First-principles data

Crystal, Case, Functional, Remark, Electronic free energy relative to AbA BaB stacking with 3×10¹³ electrons per cm² [meV per unit cell]
an antiparallel bilayer of MoSe2 on WSe2 midway between AbA BaB and AbA CbC stacking, "sites lettered from the bottom, anions in capitals, strained to a common lattice, doped by two symmetric gates, carriers at 300 K, atoms held fixed", r²SCAN+rVV10, not checked against measurements, 23.32